Crystal  Symmetry  System  Functional  Remark  Result
second transition state in the aqueous cleavage of the Si-C bond of Si(OH)F2-CH3 (a cluster model of a low-k organosilicate) by OH⁻  -  3 further explicit waters, etchant at 1 mol/L, associative path; at this point: Si-C breaks and 2 H transfers  B3LYP-D4/C-PCM  -  Si–C(leaving group) distance 2.579 Å; abs(ν<sub>imag</sub>) 902 cm-1
Al<sub>2</sub>O<sub>3</sub> on (0001)-oriented Al<sub>0.25</sub>Ga<sub>0.75</sub>N  -  Al atom (bonded to 3 O at 1.73 to 1.79 Å; 1.9 Å from the defect's centre; 4.6 Å into the amorphous Al2O3 from the interface at the Ga face (0001) of Al0.25Ga0.75N) at an O vacancy (charge +1; spin moment 1 μB; 4.8 Å into the amorphous Al2O3 from the interface at the Ga face (0001) of Al0.25Ga0.75N) in a stack  r²SCAN ΔSCF on HSE06 geometries  atoms' shifts narrowly missed their lab check; one small model of the interface; the glass has partly ordered; the mean of any spin-split line; atoms move off their sites; the frozen core made Al's shifts 12% off in test molecules  Al 2p chemical shift relative to the same atom in the absence of the defect 0.07 eV
alpha-alumina  R-3c, #167  point defect C<sub>i</sub>, total magnetization (μB): 0 for q = +4, 1 for q = +3, metastable minimum for q = +4  DD-r²SCAN  the same atoms are lower as another defect; an unsure charge correction; such values missed their lab check  classical (Franck-Condon) emission energy for radiative electron capture at charge +4 4.83 eV; vertical absorption energy for exciting an electron from the defect at charge +3 to the conduction band 9.59 eV; classical (Franck-Condon) emission energy for radiative hole capture at charge +3 0.56 eV; vertical hole photoionization energy of the defect in charge state +4 5.32 eV
amorphous indium-gallium oxide (3:1 In:Ga)  -  O atom (bonded to 3 In and 1 Ga at 1.98 to 2.29 Å), pristine, quenched model 3  r²SCAN with semicore states  such values missed their lab check; a learned potential made the glass  ¹⁷O C_Q -1.98 MHz
gaseous ZnFBr  -  name: bromofluorozinc  PBE0-D3(BJ)//ωB97X-D3(BJ)  -  ionization energy without geometry relaxation 11.22 eV
Cu in place of one Al atom 4.4 Å below the Al/Ir-terminated IrAl(110) surface  -  -  r²SCAN+rVV10 on rescaled rev-vdW-DF2 geometries  the same calculation in rev-vdW-DF2 missed its lab check on pure metals  ΔE<sub>sub</sub> (Cu from Cu(s), Al to Al(s)) 2.18 eV
electron-attachment-induced cleavage of vapor-phase InH<sub>2</sub>F into neutral InHF and the atomic hydrogen anion  -  -  ωB97M-V//ωB97X-D3(BJ)  not checked against measurements  0 K thermochemical limit for the reaction 2.20 eV
gas-phase reaction Ag(hfac)(NH3) → Ag(hfac) + NH3  -  hfac: hexafluoroacetylacetonato  a collision-limit estimate on ωB97M-V//PBE0-D3(BJ)  not checked against measurements  log₁₀ of the upper-bound high-pressure-limit rate coefficient in s⁻¹ at 200 °C 5.7; log₁₀ of the upper-bound high-pressure-limit rate coefficient in s⁻¹ at 300 °C 7.6; log₁₀ of the upper-bound high-pressure-limit rate coefficient in s⁻¹ at 400 °C 9.0
gas-phase dissociative electron attachment e⁻ + Sn(iPr)(NMe2) → Sn(NMe2) + iPr⁻  -  -  r²SCAN-D4//ωB97X-D3(BJ)  not checked against measurements  0 K thermochemical limit for the reaction 2.23 eV
freestanding (111)-oriented Hf<sub>0.5</sub>Zr<sub>0.5</sub>O<sub>2</sub> thin film 5 cation layers thick, cut from the ferroelectric orthorhombic Pca2_1 phase  -  polar axis c, Hf and Zr in alternate planes, at +3% biaxial strain, with 1 × (OH⁻ added on the positive face and H⁺ added on the negative face) per 48 Å² cell  LDA on r²SCAN+rVV10 geometries  not checked against measurements; includes the effect of the field from its faces' net charge  excess energy per surface area (mean of both faces, relative to the equally strained crystal and free H2O at 0 K) 1.262 J/m²; energy relative to the bulk monoclinic (P21/c) phase without strain and free H2O at 0 K 517.7 meV per cation; reaction energy relative to the bare film per pair of charges added to the surfaces, with uptake of H<sub>2</sub>O (negative if favorable) -1.699 eV
In-Ga-Zn oxide (amorphous, 4:1:1 metal atomic ratio)  -  O atom (neighbours In at 2.06 Å (which has 4 O), Ga at 2.14 Å (5 O), In at 2.19 Å (5 O), Zn at 2.28 Å (5 O); 2.59 Å from the defect) at an O vacancy (charge +2; the missing O was bonded to 3 In and 1 Ga; nearest metals In at 2.2 Å, In at 2.4 Å, Ga at 2.6 Å, In at 2.8 Å and In at 3.8 Å), 1 eV broadening, energies calibrated against the measured ZnO peak  LAK with a full core hole on r²SCAN geometries  such values missed their lab check; a learned potential made the glass  5th peak energy in O K-XANES (of 5 peaks) 546.1 eV
polar orthorhombic (Pca21) ZrO2 with Y on 18.8% of the cation sites and compensating vacancies on 4.69% of the O sites  -  stress-free, one quasi-random Zr26Y6O61 cell, single domain, axis 1 the long one and 3 along the polarization as counted from fluorite  PBEsol  not checked against measurements; the polar phase is strongly distorted; a more distorted form of the stress-free polar phase is lower  piezoelectric constant e<sub>33</sub> 0.03 C m⁻²; piezoelectric constant e<sub>31</sub> 1.07 C m⁻²; piezoelectric constant e<sub>32</sub> -0.08 C m⁻²; piezoelectric constant e<sub>15</sub> 0.25 C m⁻²; piezoelectric constant e<sub>24</sub> 0.87 C m⁻²
the reaction CCHCCHC* → CCHC* + CHC* on Ru(0001) precovered with 9.8 O per nm²  -  1.02 nm² cell  rev-vdW-DF2  this method missed its lab check on clean surfaces' barriers; the layer rearranges into a higher form than its reference, and a lower one may exist; no saddle was found on the path  maximum energy along the proposed reaction path, relative to the adsorbed reactant 1.74 eV; E<sub>max</sub>(proposed path) − E(separately adsorbed products) 1.12 eV; change in energy of the proposed path's highest point on going from the clean to the covered surface, both measured from the gas 2.51 eV
Gd in place of Hf paired with a vacancy of O at the 180° domain wall on (010) in polar orthorhombic (Pca21) Hf0.5Zr0.5O2  -  with the tetragonal pattern kept and the polar layers in register, cations ordered in planes that alternate along c, charge +1, defect at (0, 0, 0) and (0.25, -0.25, 0.25) of the non-polar parent's cell, 3-fold O site, one defect per 53 Å² of wall, wall moving with oxygen staying in its cation tetrahedron  r²SCAN+rVV10  not checked against measurements; the wall slides freely from some places; a well on the path isn't counted; uncorrected for its images' field, which can attract the wall  largest overall uphill energy for the domain wall to get past the defect, easier of the two directions 0.741 eV; highest overall energy barrier for domain-wall motion past the defect in the harder direction 0.891 eV
In-Ga-Zn oxide (amorphous, 2:1:2 metal atomic ratio)  -  Ga atom (neighbours O at 1.84, 1.85 and 1.89 Å; nearest metal Zn at 3.12 Å; 1.8 Å from the defect) with the most spin in its sphere at an O vacancy (charge +1; the missing O was bonded to 2 In, 1 Ga and 1 Zn; nearest metals Ga at 1.8 Å, Zn at 1.9 Å, In at 2.7 Å, In at 2.8 Å and Zn at 3.3 Å)  r²SCAN  not checked against measurements; a learned potential made the glass; this method's Ga and In couplings were 30 to 70% too small in two measured radicals; the isotropic part lacks core polarization; this form is never the stable one in HSE06  A<sub>iso</sub>(⁶⁹Ga) 921 MHz; smallest-magnitude principal component of the ⁶⁹Ga HFC tensor 874 MHz; ⁶⁹Ga hyperfine principal value (intermediate in magnitude) 874 MHz; ⁶⁹Ga HFC tensor principal value of greatest magnitude 1013 MHz
the gas-phase dissociation W(CO)3(N2)⁺ → W(CO)2(N2) + CO⁺  -  -  ωB97M-V//ωB97X-D3(BJ)  not checked against measurements; far from the other functionals  reaction energy for dissociation at 0 K 8.98 eV
non-crystalline GeS<sub>2</sub>  -  reaction Ge-S + HF → Ge-F + H-S of one molecule with one Ge-S bond, a single 2.14 Å bond, picked for its low product energy, between the attacked Ge (bound to 3 S) and the leaving S (bound to 2 Ge, bond angle 100°)  r²SCAN+rVV10  this method missed its lab check on reaction energies; a learned potential made the glass; the molecule splits at another bond first; the attacked bond doesn't fully break  reaction energy relative to the gas-phase molecule and the pristine glass (negative = exothermic) -0.84 eV
in-plane S divacancy in free-standing puckered monolayer SnS  -  -  dielectric-dependent range-separated hybrid r²SCAN  a further charge may be stable  favored charge state with the Fermi energy at the gap centre 0.00 e; q<sub>max</sub> (stable charge states) 2 e; most negative stable charge state -2 e
Si-N bond breaking by acid hydrolysis (H<sub>3</sub>O⁺ in water, Si3N4 cluster model Si(OH)<sub>3</sub>-NH<sub>2</sub>)  -  microsolvated by 3 extra waters, 1 mol/L etchant, associative route  r²SCAN-D4/SMD//B3LYP-D4  this method missed its lab check  G(reactant complex) − G(separated reactants) at 25 °C -14.9 kJ mol⁻¹; ΔG<sub>TS1</sub> relative to the sum of the isolated reactants (Si–O bond making, T = 25 °C) -3.2 kJ mol⁻¹; ΔG of the first intermediate (adduct) vs. separated reactants at 25 °C -16.2 kJ mol⁻¹; free energy of intermediate 2 (an adduct) with respect to the isolated reactants at 25 °C -7.2 kJ mol⁻¹; G<sub>rel</sub> of the 3rd TS (Si-N bond-breaking step, T = 25 °C, zero at isolated reactants) 7.6 kJ mol⁻¹; G<sub>rel</sub> of the product complex (25 °C, reference: infinitely separated reactants) -74.8 kJ mol⁻¹
gaseous Al(CF3)Cl2⁻  -  doublet, anion of: dichloro(trifluoromethyl)aluminium  ωB97X-D3(BJ)  -  Al–C interatomic distance 2.068 Å; distance between the central Al atom and a coordinating Cl atom 2.184 Å; C–Al–Cl valence angle 105 degrees; Cl–Al–Cl angle 109 degrees
silanol-terminated SiO<sub>2</sub>(101) in the α-cristobalite structure, α<sub>OH</sub> = 4.9 OH/nm² (single silanols only)  -  reaction O-Hf(OEt)3* → O-HfH(OEt)2* + MeCH=O (β-hydride elimination; following O-H* + Hf(OEt)4 → O-Hf(OEt)3* + EtOH; the grafted Hf is bonded to one O and one OH of the surface), surface cell area 1.63 nm²  transition-state theory on HSE06-D3(BJ)//r²SCAN+rVV10  not checked against measurements; the products lie above the transition state; the saddle may be that of another motion  log10[k(100 °C)/s⁻¹] -13.9; log10[k(200 °C)/s⁻¹] -8.3; log10[k(300 °C)/s⁻¹] -4.6; log10[k(400 °C)/s⁻¹] -2.0
Al<sub>7</sub>InN<sub>8</sub>  Cm, #8  point defect C<sub>Al</sub>, ordered alloy, Wyckoff position 4b coordinated by 4 N atoms at 1.89 Å on average, using elemental reservoirs  r²SCAN with HSE06 band edges  not checked against measurements  formation energy with the Fermi level at midgap 6.43 eV; preferred defect charge q with the electron chemical potential at mid-gap 1 e
thermal ALD of RuAl on Al-terminated RuAl(100) from RuCl4, then AlH(CH3)2  -  doses: 10 Pa for 2 s then 100 Pa for 10 s, with 5 s purges  a mean-field microkinetic model on optB88-vdW//rev-vdW-DF2 (worse than guessing on published processes)  this model missed its lab check; growth from the precursor alone may be false; self-limited growth, off the film's composition  net growth per cycle of aluminum at a deposition temperature of 100 °C 0.00 atoms/nm²; net growth per cycle of ruthenium at a deposition temperature of 100 °C 3.4 atoms/nm²
isolated system of one neutral germanium atom and one neutral niobium atom  -  lowest of the calculated electronic states  scalar-relativistic r²SCAN  -  HOMO level at 0.7 Å separation -4.75 eV; HOMO level at 0.8 Å separation -4.56 eV; HOMO level at 0.9 Å separation -4.13 eV; HOMO level at 1 Å separation -3.60 eV; HOMO level at 1.1 Å separation -3.12 eV; HOMO level at 1.2 Å separation -4.02 eV
Ir  Fm-3m  Ca on Ir's site  RPBE + defect scattering theory  spin-orbit coupling would change it  specific residual resistivity (dilute limit) 3.93 μΩ cm per at.%
reaction of HCl with the aluminum silicate model compound Al(OH)<sub>2</sub>(H<sub>2</sub>O)-OSi(OH)<sub>3</sub> to break the Al–O bond under aqueous conditions  -  reactants plus 3 explicit H2O, preformed etchant complex conc. 1 M, incoming group attaches to the metal first  ωB97M-V/SMD//B3LYP-D4  this method missed its lab check; the metal has fewer neighbors than in many solids, so may react far more easily than its film; the metal may hold too few waters; ωB97M-V's barriers on metals are below measured ones; forms with a further bridge, which can be much lower, were left out  Gibbs free energy barrier at 25 °C (largest rise from the reactants or any preceding minimum) 42.2 kJ mol⁻¹; log10 of the per-bond transition state theory rate in s⁻¹ at 25 °C with 1 M preformed etchant complex 5.4
gaseous FeH2(CO)4  -  name: tetracarbonyldihydridoiron  PBE0-D3(BJ)//ωB97X-D3(BJ)  not checked against measurements  ionization energy without geometry relaxation 9.28 eV; adiabatic electron affinity EA_ad (anion undergoes rearrangement) 0.74 eV
GaAs (gallium arsenide)  F-43m, #216  Si_As at the As core of the 90° Shockley partial dislocation, Burgers vector 1/6⟨112⟩, line along ⟨110⟩, glide plane (111), core structure: glide set, with the double-period reconstruction, one defect per 16.0 Å of line  HSE06 on r²SCAN geometries  not checked against measurements  ground-state charge of the core-segregated defect with E<sub>F</sub> at the middle of the band gap -1 e; most stable charge state in the bulk with the Fermi level at mid-gap -1 e
interstitial hydrogen near the Si(001)/SiO<sub>2</sub> interface (model 2)  -  bonded to 2 Si (charge +1) or 1 Si (charge -1), 1.9 Å into Si from interface 2  HSE06  one site in one model  total spin moment in charge state +1 0.00 Bohr magnetons; nearest-neighbor distance of the H atom, to Si, charge state +1 1.667 Å; q<sub>IAO</sub>(H), charge state +1 -0.14 e
In-Ga-Zn oxide (amorphous, 5:1:6 metal atomic ratio)  -  O atom (bonded to 1 In and 3 Zn; 2.62 Å from the defect) at interstitial H (charge -1; as a hydroxyl; nearest metals Zn at 2.4 Å, Zn at 2.5 Å, In at 2.6 Å, In at 2.6 Å and In at 3.1 Å)  r²SCAN  such values missed their lab check; a learned potential made the glass; it may ionize in a larger cell; metals trap two of the electrons, and in HSE06 such forms are almost never as stable as charge +1; includes a lasting rearrangement of the glass  ¹⁷O C_Q -1.48 MHz; quadrupolar asymmetry 0.69
amorphous SiO2 with one OH group to six Si (modelled as Si36O75H6)  -  reaction Si-O + HF → Si-F + H-O of one molecule with one Si-O bond, at one 1.64 Å bond picked for a low transition state, with the attacked Si bonded to 4 O, and the leaving O to 2 Si at an angle of 120° to the bond  rev-vdW-DF2 on r²SCAN+rVV10 geometries  barely checked against measurements; the glass is a bond-switching model; probably about 0.2 eV too low, to judge by coupled cluster on molecules; counted from a lower form of the glass  transition-state energy relative to the gas-phase molecule and pristine glass 0.56 eV
solution-phase equilibrium C<sub>2</sub>H<sub>3</sub>O<sub>2</sub>⁻ + [Zn(H<sub>2</sub>O)<sub>6</sub>]²⁺ ⇌ [Zn(C<sub>2</sub>H<sub>3</sub>O<sub>2</sub>)(H<sub>2</sub>O)<sub>5</sub>]⁺ + H<sub>2</sub>O (solvent: water)  -  ligand, in any protonation state: acetate  r²SCAN-D4/SMD//B3LYP-D4 with 12 explicit outer waters  the same calculation in ωB97M-V/SMD missed its lab check; the method's mean absolute error on like measurements is 1.9 log units  common logarithm of the equilibrium binding constant at 25 °C 2.6